First-principles data

At the rev-vdW-DF2 level, the splitting of adsorbed MoOBr into adsorbed MoO and one bromine adatom on the silicon-terminated (10-11) plane of hexagonal MoSi2 (remark: the surface itself rearranges) shows a Mo-Br distance in the transition state (breaking bond) of 2.98 Å, a magnitude of the transition state's imaginary frequency (rigid slab) of 45 cm-1, a net Bader charge on the adsorbate in the transition state of -1.17 e and a zero-point correction to the forward barrier of -0.01 eV.